- InGaZnO4 quenched into the amorphous state at 3 K ps⁻¹, Ga atom (bonded to 5 O; 3.63 Å from the defect) at an O vacancy (charge 0; the missing O was bonded to 2 Ga and 1 Zn; nearest metals Zn at 1.4 Å, Ga at 1.6 Å, Ga at 2.6 Å, Ga at 3.2 Å and Zn at 3.5 Å): r2SCAN (remark: not checked against measurements; a learned potential made the glass; with the core hole its sign may differ) initial-state Ga 1s core-level shift (CLS) from the mean Ga binding energy in the defect-free film 0.02 eV, Ga 1s binding energy shift without final-state effects, relative to the same atom in the absence of the defect 0.07 eV